Crystal & Symmetry & Case & Method & D(E) averaged from about 0.4 eV below to about 0.4 eV above E_F [states/eV per atom] \\
\hline
arsenic monoselenide & Cmc2_1 & pressurized to 4.5 GPa & r2SCAN+D3(BJ) & 0.327 \\